r²SCAN predicts that Gd2O2Te (I4/mmm, no. 139) has an O quadrupolar coupling magnitude of 0.414 MHz, a frequency of the uppermost O NQR line of 0.124 MHz, a principal EFG component V_zz at the Te site of -1.90 ×10²¹ V/m² and a Te quadrupolar asymmetry parameter η_Q of 0.03.
r2SCAN shifted to the HSE06 gap predicts that KLaTi2O6 (C2/c, no. 15) has a direct absorption onset at α = 1 μm⁻¹ of 5.89 eV, a calculated onset–gap separation (E_onset − E_gap) of 0.09 eV, a direct absorption onset at α = 10 μm⁻¹ of 5.98 eV, an α_direct at λ = 589 nm of 0.00 per μm and a photovoltaic efficiency limit of a 0.5 μm film from direct optical transitions of 0.0 %.
r2SCAN+U+rVV10 predicts that Tl2VCl6 (I4/mmm, no. 139) has an average Bader volume of Tl of 28.6 Å^3, an average Bader volume of V of 8.2 Å^3 and an average Bader volume of Cl of 26.6 Å^3.
r2SCAN+U predicts that CoMn2O4 (P41, no. 76) has a DOS effective mass m_d* of the conduction band of 1.1 m₀, a N_c at room temperature of 3e+19 per cm³, an energy separation to the next conduction band of the same spin of 0.05 eV, a ΔE from CBM to opposite-spin CBM of 1.23 eV, a hole effective mass of 3.3 m₀ and a m*_DOS,h of 3.4 m₀.
r2SCAN+rVV10 predicts that C16H18S2 (P-1, no. 2) has a hole effective mass at 27° from [110] of 3.0 m₀, a hole effective mass at 11° from [1−10] of 5.7 m₀ and a hole effective mass at 6° from the c* axis of 17 m₀.
r²SCAN gives ScPtGaSi (C2/m, no. 12) a reflectance at 450 nm of 51 %, a reflectance at 550 nm of 52 %, a reflectance at 633 nm of 55 % and a reflectance at 650 nm of 55 %.
r2SCAN+rVV10 gives Na3Cr2PaTe6 (C2/m, no. 12) a m(Cr) of 3.63 Bohr magnetons and a m(Pa) of 0.84 Bohr magnetons.
r2SCAN+rVV10 predicts that Nb2S9 (P-1, no. 2) has a conduction-band effective mass of 2.00 m₀.
r²SCAN gives NbPt12In3 (P4/mmm, no. 123) a nearest-neighbour Nb–Pt distance of 2.76 angstrom, a minimum Pt–Pt interatomic distance of 2.76 angstrom and a nearest-neighbour Pt–In distance of 2.81 angstrom.
GW (G₀W₀@r2SCAN) gives Ba2CaSeO6 (Fm-3m) a calculated electronic band gap of 4.93 eV.
r²SCAN predicts that Ba6Au5Sn (Immm, no. 71) has an average partial charge on barium by Bader partitioning of 1.23 e, an average partial charge on gold by Bader partitioning of -1.19 e and an average partial charge on tin by Bader partitioning of -1.42 e.
r²SCAN gives CaMgTi2O6 (C2/c, no. 15) a conduction-band effective mass of 16.00 m₀.